Computed values

At the GGA-PBEsol level, half-Heusler yttrium platinum bismuthide (uniaxially strained by +1.6% along [001], zero transverse strain) shows an elastic strain energy of 2.958 meV/atom and a σ (uniaxial, tension positive) of 2.424 GPa. At the SevenNet-l3i5+D3(BJ) (machine-learned potential) level, chalcopyrite silver aluminium telluride (under biaxial strain of +2.25% in the (001) plane) shows an elastic strain energy of 3.011 meV/atom and an average in-plane stress (tensile positive) of 0.716 GPa. At the PET-MAD-S 1.6 (machine-learned potential) level, a two-dimensional structure of ordered Sb2Se0.5Te2.5 (both in-plane lattice constants changed by +1%) shows an elastic strain energy of 1.414 meV/atom and an average in-plane stress (tensile positive) of 0.711 N/m. According to GGA-PBEsol, a sheet of AlN (+1.6% uniaxial strain along a shortest lattice vector) has an elastic strain energy of 3.671 meV/atom and a σ2D (uniaxial, tensile positive) of 1.755 N/m. At the GFN1-xTB (tight binding) level, indium(III) phosphide (under biaxial strain of +2.4% in the (001) plane) shows an elastic strain energy of 7.170 meV/atom and an average in-plane stress (tensile positive) of 1.799 GPa. According to GFN1-xTB (tight binding), rhombohedral V2Ti3N5 in R-3m, rhombohedral (uniaxial strain ε = +2% along [0001]) has an elastic strain energy of 3.106 meV/atom and a σ (uniaxial, tension positive) of 4.683 GPa. According to PET-OMAD-S (machine-learned potential), SnGeO4 in I-4m2 (+2.4% uniaxial strain along [001], other dimensions held) has an elastic strain energy of 4.855 meV/atom and a σ (uniaxial, tension positive) of 5.256 GPa. At the PET-MAD-S 1.6+D3(BJ) (machine-learned potential) level, TiSiC2 in P63mc (+0.8% biaxial strain in the (11-20) plane) shows an elastic strain energy of 1.802 meV/atom and an average in-plane stress (tensile positive) of 3.139 GPa. At the MACE-MPA-0 (machine-learned potential) level, AuAg2Cu2In7 in P2 (-1% biaxial strain in the (001) plane) shows an elastic strain energy of 0.931 meV/atom and an average in-plane stress (tensile positive) of -0.712 GPa. At the DFT-LDA level, tetragonal ZnBa2N2 in I4/mmm, tetragonal (under biaxial strain of -3% in the (100) plane) shows an elastic strain energy of 15.70 meV/atom and an average in-plane stress (tensile positive) of -4.015 GPa. According to PBE+D3(BJ), rhombohedral Sn2RbKO3 in R-3m, rhombohedral (+1.6% biaxial (0001) strain at constant perpendicular cell length) has an elastic strain energy of 3.403 meV/atom and an average in-plane stress (tensile positive) of 1.435 GPa. At the MACE-MPA-0 (machine-learned potential) level, a two-dimensional structure of HfVS2Se2 (both in-plane lattice constants changed by +0.5%) shows an elastic strain energy of 0.410 meV/atom and an average in-plane stress (tensile positive) of 0.364 N/m. At the r²SCAN level, KCdSb in P4/nmm (+1.5% uniaxial strain along [110]) shows an elastic strain energy of 0.782 meV/atom and a σ (uniaxial, tension positive) of 0.479 GPa. At the MACE-MPA-0+D3(BJ) (machine-learned potential) level, GeSiN2 in R3m (+1% biaxial strain in the (0001) plane) shows an elastic strain energy of 2.457 meV/atom and an average in-plane stress (tensile positive) of 3.000 GPa. At the rigid-ion Morse (force field) level, rhombohedral ordered Mg0.8Zn0.2O in R-3m, rhombohedral (under biaxial strain of +1.5% in the (10-10) plane) shows an elastic strain energy of 4.426 meV/atom and an average in-plane stress (tensile positive) of 4.871 GPa. At the PET-OMat-S (machine-learned potential) level, orthorhombic VHf3CN3 in Amm2, orthorhombic (+3% [010]/[001] shear strain) shows an elastic strain energy of 4.395 meV/atom and a stress in shear of 4.171 GPa. At the GGA-PBEsol level, cubic K2SiF6 in Fm-3m (+3% uniaxial strain along [111], other dimensions held) shows an elastic strain energy of 1.322 meV/atom and a σ (uniaxial, tension positive) of 0.947 GPa. At the DFT-LDA level, tetragonal ordered Na2S0.5Se0.5 in P4/mmm, tetragonal (under biaxial strain of +1% in the (001) plane) shows an elastic strain energy of 0.900 meV/atom and an average in-plane stress (tensile positive) of 0.601 GPa. According to MACE-MPA-0+D3(BJ) (machine-learned potential), SiSn in Imm2 (+2.4% biaxial strain in the (001) plane, other dimensions held) has an elastic strain energy of 12.21 meV/atom and an average in-plane stress (tensile positive) of 2.820 GPa. At the r²SCAN level, trigonal MoW2O9 in P-3m1, trigonal (uniaxial strain ε = +1.6% along [0001]) shows an elastic strain energy of 2.077 meV/atom and a σ (uniaxial, tension positive) of 3.214 GPa. At the MACE-MPA-0 (machine-learned potential) level, tetragonal NbZr2HfO8 in P-4m2, tetragonal (uniaxial strain ε = +3% along [100]) shows an elastic strain energy of 5.230 meV/atom and a σ (uniaxial, tension positive) of 4.849 GPa. According to PET-OMat-S (machine-learned potential), hexagonal Co3Nb3Ge2Si in P-62m, hexagonal (under biaxial strain of -2% in the (10-10) plane) has an elastic strain energy of 10.97 meV/atom and an average in-plane stress (tensile positive) of -6.417 GPa. According to r²SCAN, a sheet of GaTe (-2% biaxial strain in its plane) has an elastic strain energy of 8.063 meV/atom and an average in-plane stress (tensile positive) of -1.764 N/m. At the PET-OMat-S (machine-learned potential) level, cotunnite (PbCl2) in Pnma (+4.5% biaxial strain in the (001) plane) shows an elastic strain energy of 12.58 meV/atom and an average in-plane stress (tensile positive) of 1.437 GPa. According to GGA-PBE, orthorhombic ordered Mg0.75Zn0.25O in Cmmm, orthorhombic (uniaxial strain ε = +0.5% along [100]) has an elastic strain energy of 0.157 meV/atom and a σ (uniaxial, tension positive) of 1.228 GPa. According to PET-MAD-S 1.6+D3(BJ) (machine-learned potential), trigonal ordered WSe1.25Te0.75 in P3m1, trigonal (under biaxial strain of +0.75% in the (0001) plane) has an elastic strain energy of 1.375 meV/atom and an average in-plane stress (tensile positive) of 1.295 GPa. According to PET-OMat-S (machine-learned potential), hexagonal Al3Zr4C6 in P63/mmc, hexagonal (uniaxial strain ε = -1% along [11-20]) has an elastic strain energy of 1.359 meV/atom and a σ (uniaxial, tension positive) of -3.549 GPa. According to GGA-PBE, monoclinic rhodium silicide in P21/c, monoclinic (uniaxial strain ε = -3.6% along [001]) has an elastic strain energy of 13.32 meV/atom and a σ (uniaxial, tension positive) of -8.712 GPa. At the DFT-LDA level, rhombohedral CrAgSeTe in R3m, rhombohedral (under biaxial strain of +1.5% in the (0001) plane) (remark: doubtful: it includes the strain energy of another functional's geometry) shows an elastic strain energy of 7.547 meV/atom. According to r²SCAN, a two-dimensional structure of ReWO6 (both in-plane lattice constants changed by +4.8%) has an elastic strain energy of 80.27 meV/atom and an average in-plane stress (tensile positive) of 13.91 N/m. At the GGA-PBE level, trigonal Pb6O in P-31c, trigonal (under biaxial strain of -2% in the (0001) plane) (remark: doubtful) shows an elastic strain energy of 2.401 meV/atom. According to SevenNet-0 (machine-learned potential), TaNb5C6 in P-6 (+2% biaxial strain in the (0001) plane, other dimensions held) has an elastic strain energy of 18.16 meV/atom and an average in-plane stress (tensile positive) of 11.32 GPa.